Q: What does r²SCAN give for BaNi2SbAs [I4mm]?
A: The nearest neighbours (Ni–As) is 2.34 Å, the nearest neighbours (Ni–Sb) is 2.50 Å and the nearest neighbours (Ba–As) is 3.51 Å.

Task: estimate the r2SCAN+rVV10 result for monoclinic UHf3Se8 [#12].
Answer: nearest neighbours (Hf–Se) 2.67 Å and nearest neighbours (U–Se) 2.80 Å

Task: estimate the r²SCAN result for MgHfPt2Bi2 [I-42d].
Answer: nearest neighbours (Hf–Pt) 2.74 Å, nearest neighbours (Pt–Bi) 2.79 Å and nearest neighbours (Mg–Pt) 2.88 Å

Task: estimate the r²SCAN result for monoclinic Zn2ZrF8 [#12].
Answer: nearest neighbours (Zn–F) 1.95 Å and nearest neighbours (Zr–F) 2.02 Å

Task: estimate the r²SCAN result for orthorhombic Ho2Co3Ga9 [#63].
Answer: nearest neighbours (Co–Ga) 2.47 Å and nearest neighbours (Ho–Ga) 2.94 Å

Q: What does r²SCAN give for orthorhombic Ti6WSn [#38]?
A: The nearest neighbours (Ti–Ti) is 2.71 Å, the nearest neighbours (Ti–W) is 2.72 Å and the nearest neighbours (Ti–Sn) is 2.86 Å.

Task: estimate the r2SCAN+U+rVV10 result for triclinic C12H24Ca2CoN6O24 [#2].
Answer: nearest neighbours (Ca–O) 2.33 Å

Task: estimate the r2SCAN+rVV10 result for monoclinic Tl2BeCl4 [#11].
Answer: nearest neighbours (Be–Cl) 2.02 Å and nearest neighbours (Tl–Cl) 3.10 Å

Q: What does r2SCAN+U give for Sr2MnAlO6 [Fm-3m]?
A: The nearest neighbours (Al–O) is 1.90 Å, the nearest neighbours (Mn–O) is 1.90 Å and the nearest neighbours (Sr–O) is 2.69 Å.

Q: What does r²SCAN give for orthorhombic V15Mo [#65]?
A: The nearest neighbours (V–V) is 2.57 Å and the nearest neighbours (V–Mo) is 2.59 Å.

Task: estimate the r2SCAN+rVV10 result for tetragonal SrEuH2I2 [#99].
Answer: nearest neighbours (Eu–H) 2.47 Å, nearest neighbours (Sr–H) 2.50 Å, nearest neighbours (Eu–I) 3.34 Å and nearest neighbours (Sr–I) 3.37 Å

Q: What does r²SCAN give for hexagonal GdRh3Si2 [#191]?
A: The nearest neighbours (Rh–Si) is 2.42 Å and the nearest neighbours (Gd–Si) is 3.19 Å.

Q: What does r²SCAN give for tetragonal BiAlO3 [#140]?
A: The nearest neighbours (Al–O) is 1.90 Å and the nearest neighbours (Bi–O) is 2.44 Å.

Task: estimate the r²SCAN result for tetragonal Ti5Pt4Zn [#123].
Answer: nearest neighbours (Ti–Pt) 2.77 Å and nearest neighbours (Ti–Zn) 2.79 Å

Q: What does r2SCAN+U give for monoclinic Na3Sr2MoO6 [#12]?
A: The nearest neighbours (Mo–O) is 2.00 Å, the nearest neighbours (Na–O) is 2.31 Å and the nearest neighbours (Sr–O) is 2.45 Å.

Task: estimate the r²SCAN result for tetragonal V2WCr [#123].
Answer: nearest neighbours (V–Cr) 2.58 Å and nearest neighbours (V–W) 2.64 Å

Task: estimate the r²SCAN result for hexagonal Nb2PdGa3 [#194].
Answer: nearest neighbours (Ga–Ga) 2.49 Å, nearest neighbours (Pd–Ga) 2.53 Å and nearest neighbours (Nb–Nb) 2.83 Å

Task: estimate the r²SCAN result for orthorhombic Y2Pd5Cu [#55].
Answer: nearest neighbours (Pd–Cu) 2.78 Å and nearest neighbours (Y–Pd) 2.83 Å

Q: What does r2SCAN+rVV10 give for monoclinic CsHgInI4 [#11]?
A: The nearest neighbours (In–I) is 2.72 Å, the nearest neighbours (Hg–I) is 3.69 Å and the nearest neighbours (Cs–I) is 3.84 Å.

Q: What does r²SCAN give for orthorhombic CaNiRu [#74]?
A: The nearest neighbours (Ru–Ru) is 2.47 Å, the nearest neighbours (Ni–Ru) is 2.62 Å and the nearest neighbours (Ca–Ni) is 2.95 Å.

Task: estimate the r2SCAN+U+rVV10 result for LiMnBr3 [P21/m].
Answer: nearest neighbours (Li–Br) 2.49 Å and nearest neighbours (Mn–Br) 2.56 Å

Q: What does r2SCAN+rVV10 give for monoclinic K2GeSe4 [#14]?
A: The nearest neighbours (Ge–Se) is 2.27 Å, the nearest neighbours (Se–Se) is 2.36 Å and the nearest neighbours (K–Se) is 3.28 Å.

Task: estimate the r2SCAN+rVV10 result for triclinic C10H14CuN4O12 [#2].
Answer: nearest neighbours (O–H) 0.97 Å, nearest neighbours (N–H) 1.04 Å, nearest neighbours (C–H) 1.07 Å, nearest neighbours (C–O) 1.22 Å, nearest neighbours (N–N) 1.32 Å and nearest neighbours (C–N) 1.35 Å

Q: What does r2SCAN+rVV10 give for Cs2Mg2InCl7 [I4/mmm]?
A: The nearest neighbours (Mg–Cl) is 2.48 Å, the nearest neighbours (Cs–Cl) is 3.47 Å and the nearest neighbours (In–Cl) is 3.47 Å.

Task: estimate the r2SCAN+rVV10 result for monoclinic K6HBr5 [#12].
Answer: nearest neighbours (K–H) 3.05 Å and nearest neighbours (K–Br) 3.21 Å

Task: estimate the r2SCAN+U result for La2NiIrO6 [P-1].
Answer: nearest neighbours (Ir–O) 1.99 Å, nearest neighbours (Ni–O) 2.03 Å and nearest neighbours (La–O) 2.36 Å

Q: What does r2SCAN+rVV10 give for triclinic C14H20N2S2 [#2]?
A: The nearest neighbours (C–H) is 1.08 Å, the nearest neighbours (C–N) is 1.34 Å, the nearest neighbours (C–C) is 1.39 Å and the nearest neighbours (C–S) is 1.69 Å.

Task: estimate the r²SCAN result for tetragonal Sr2Rh4GeAs3 [#115].
Answer: nearest neighbours (Rh–As) 2.48 Å, nearest neighbours (Rh–Ge) 2.48 Å and nearest neighbours (Sr–Rh) 3.27 Å

Q: What does r²SCAN give for orthorhombic CrRhIr2 [#40]?
A: The nearest neighbours (Cr–Ir) is 2.65 Å and the nearest neighbours (Cr–Rh) is 2.65 Å.

Task: estimate the r2SCAN+rVV10 result for tetragonal C12H16AgBF4N4O2 [#81].
Answer: nearest neighbours (C–H) 1.09 Å, nearest neighbours (C–N) 1.15 Å, nearest neighbours (B–F) 1.40 Å, nearest neighbours (C–O) 1.42 Å and nearest neighbours (Ag–N) 2.24 Å

Task: estimate the r²SCAN result for rhombohedral Ti2Ni2SnSb [#160].
Answer: nearest neighbours (Ni–Sb) 2.54 Å, nearest neighbours (Ti–Ni) 2.54 Å and nearest neighbours (Ni–Sn) 2.56 Å

Task: estimate the r2SCAN+rVV10 result for rhombohedral La8SbAs3Te4 [#166].
Answer: nearest neighbours (La–As) 3.06 Å, nearest neighbours (La–Sb) 3.16 Å and nearest neighbours (La–Te) 3.22 Å